Calculations on monoclinic Au3C6K2Na in C2/m with GGA-PBEsol yield a formation energy of 0.28 eV atom⁻¹.
With r²SCAN, we obtain for orthorhombic GaLaOTe2 in Pca2_1 a formation energy of -1.78 eV atom⁻¹.
Calculations on PbBi2SnO6 in R3 with MACE-MPA-0 (machine-learned potential) yield a formation energy of -1.42 eV atom⁻¹.
With r²SCAN, we obtain for hexagonal AsCs4Hg2P in P-6m2 a formation energy of -0.25 eV atom⁻¹.
Calculations on orthorhombic AlB2InPSb3 in Pmm2 with BLYP (remark: doubtful: it includes the strain energy of another functional's geometry) yield a formation energy of 0.21 eV atom⁻¹.
Calculations on orthorhombic IrMnMoNi in Pmmm with r²SCAN (remark: doubtful) yield a formation energy of -0.17 eV atom⁻¹.
With optB86b-vdW, we obtain for monoclinic AgInO8Te2 in C2/m (remark: doubtful: it includes the strain energy of another functional's geometry) a formation energy of -0.90 eV atom⁻¹.
Calculations on rhombohedral CdLaLuO6Si in R3 with WC yield a formation energy of -2.86 eV atom⁻¹.
Calculations on Mo3S2Te4 in P3m1 with rVV10 yield a formation energy of -0.23 eV atom⁻¹.
Calculations on cubic AgCu4Ta in F-43m with LDA (remark: doubtful: it includes the strain energy of another functional's geometry) yield a formation energy of 0.08 eV atom⁻¹.
With PBEsol+SOC, we obtain for hexagonal C2Hf4InSe in P-6m2 (remark: doubtful: it includes the strain energy of another functional's geometry) a formation energy of -1.02 eV atom⁻¹.
Calculations on orthorhombic HgS2Zn in Pmn2_1 with optPBE-vdW yield a formation energy of -0.52 eV atom⁻¹.
With GGA-PBEsol, we obtain for trigonal AlCu3Ni2 in P3m1 a formation energy of -0.05 eV atom⁻¹.
Calculations on trigonal HfN4TaZr2 in P3m1 with rev-vdW-DF2 yield a formation energy of -1.85 eV atom⁻¹.
Calculations on tetragonal BaP2Ru2 in I4/mmm with GGA-PBEsol yield a formation energy of -0.99 eV atom⁻¹.
With GGA-PBEsol, we obtain for cubic Ba2CdH6 in Fm-3m a formation energy of -0.35 eV atom⁻¹.
When SrCrO4 (monoclinic, P21/c) is measured, the formation enthalpy is -2.479 eV/atom. With HSE, we obtain for SrCrO4 in I41/amd (remark: doubtful: it includes the strain energy of another functional's geometry) a formation energy of -2.21 eV atom⁻¹.
With r²SCAN, we obtain for rhombohedral GaMg3O6Sc in R3m a formation energy of -2.93 eV atom⁻¹.
With PET-MAD-S 1.6 (machine-learned potential), we obtain for Pb5SSe4 in C2/m a formation energy of -0.69 eV atom⁻¹.
Calculations on hexagonal GaN2SiTa4 in P-6m2 with TM (remark: doubtful: it includes the strain energy of another functional's geometry) yield a formation energy of -0.69 eV atom⁻¹.
With GGA-PBEsol, we obtain for Ni5GeAs in P4/mmm a formation energy of -0.30 eV atom⁻¹.
With GGA-PBEsol, we obtain for Zr4CN3 in Pm a formation energy of -1.32 eV atom⁻¹.
With PET-OMAD-S (machine-learned potential), we obtain for trigonal In3Pd2Pt in P-3m1 a formation energy of -0.49 eV atom⁻¹.
Calculations on trigonal AlO3Si in P-31m with LDA (remark: doubtful: it includes the strain energy of another functional's geometry) yield a formation energy of -3.01 eV atom⁻¹.